{"formula": "a shorted capacitor of wurtzite Zn0.67Mg0.33O (0001) between Ta-ended TaC(111) electrodes", "case": "8 cation planes thick, ordered alloy with zigzag chains of the rarer cation, rock-salt TaC strained to fit the film, single domain", "xc": "PBEsol on r2SCAN+rVV10 geometries", "remark": "the same calculation in r2SCAN+rVV10 missed its lab check; an interface reacted; a band edge is near the Fermi level in r2SCAN+rVV10, so carriers may spill into the film; includes any change in the interface's bonding", "electron barrier change ΔΦn upon polarization switching (away from the electrode minus toward it) [eV]": 0.23}